Calculated properties

(110) tetragonal CdGa2SnAs4 surface (I-42m) | r2SCAN+rVV10 | surface energy σ 0.74 J/m^2
(012) monoclinic PrTaO4 surface (P2_1/c) | DFT-r2SCAN | surface energy σ 0.99 J/m^2
MgTi5Ga3 (P63/mcm), (11-20) surface | DFT-r2SCAN | surface energy σ 1.87 J/m^2
(112) tetragonal BaNbO2N surface (P4/mmm) | r2SCAN+rVV10 | surface energy σ 1.26 J/m^2
(110) monoclinic TiSnO4 surface (P2/c) | DFT-r2SCAN | surface energy σ 1.29 J/m^2
Fe9O10 (P-1), (120) surface | r2SCAN+U+rVV10 | surface energy σ 1.05 J/m^2
Ni4Si5 (P63/mmc), (20-23) surface, no spin | DFT-r2SCAN | surface energy σ 1.64 J/m^2
(111) orthorhombic Sm2GeB2O8 surface (Pbcn) | DFT-r2SCAN | surface energy σ 1.28 J/m^2
(100) cubic RuTe2 surface | r2SCAN+rVV10 | surface energy σ 1.14 J/m^2
(110) orthorhombic CaIn2Se4 surface (Fddd) | r2SCAN+rVV10 (remark: perhaps lowered by a distortion) | surface energy σ 0.49 J/m^2
(110) tetragonal Ti2CuSb3 surface (P-4m2) | DFT-r2SCAN | surface energy σ 0.63 J/m^2
BaAg2S2 (P-3m1), (10-13) surface | r2SCAN+rVV10 | surface energy σ 0.57 J/m^2
(112) orthorhombic La4PdO8 surface (Cmmm) | r2SCAN+U+rVV10 | surface energy σ 1.03 J/m^2
DyCuSn (P63mc), (0001) surface | DFT-r2SCAN | surface energy σ 1.53 J/m^2
(213) tetragonal Zn8AlSi7Sb16 surface (I-4) | DFT-r2SCAN | surface energy σ 0.68 J/m^2
(001) orthorhombic La4CoCu3 surface (Pmm2) | r2SCAN+rVV10 | surface energy σ 0.79 J/m^2
(100) tetragonal Mg4As2S surface (I-42d) | DFT-r2SCAN | surface energy σ 0.45 J/m^2
(310) monoclinic Mn2Ga2Sn surface (C2/m) | DFT-r2SCAN | surface energy σ 0.76 J/m^2
Ba8Sr7Bi8In8IrO48 (P1), (10-1) surface | DFT-PBEsol | surface energy σ 0.80 J/m^2
(301) tetragonal LaMg8Al4 surface (I4/mmm) | DFT-r2SCAN | surface energy σ 0.86 J/m^2
(103) tetragonal Ta2Mn surface (I4/mmm), no spin | DFT-r2SCAN | surface energy σ 2.93 J/m^2
(112) orthorhombic ZnInGaO4 surface (Cmcm) | DFT-r2SCAN | surface energy σ 1.11 J/m^2
(100) orthorhombic ordered Cu2Te0.5Se2.5 surface (Pmmn) | DFT-r2SCAN | surface energy σ 0.25 J/m^2
(101) Fe3C-type Pt3Si surface | DFT-r2SCAN | surface energy σ 1.65 J/m^2